First-principles data

r2SCAN gives Ag2MgHfO4 (Pnnm, No. 58) a bulk modulus K of 127 GPa. r2SCAN+DMFT at 600 K with J = 0.73 eV and a fixed double counting, paramagnetic gives Sc2Mn3Si (P63/mmc) (j: 0.73, double counting: fixed, bands: r2scan, kelvin: 600) a paramagnetic DMFT band gap of 0.0 eV, a largest dynamically screened local magnetic moment along a single axis in the paramagnetic phase (DMFT) of 0.85 μ_B and a largest instantaneous local magnetic moment along one axis from DMFT of 2.25 μ_B.